1. gallium magnesium tin oxide glass (Ga$_{0.72}$Mg$_{0.18}$Sn$_{0.1}$O$_{1.46}$): r2SCAN with HSE06's shift (remark: a learned potential made the glass) refractive index at 633 nm 1.881
2. Se-Ge-Ga glass (18 at.% Ge and 12 at.% Ga, balance Se): r2SCAN+D3 (remark: a learned potential made the glass) ΔE$_{f}$ -0.260 eV/atom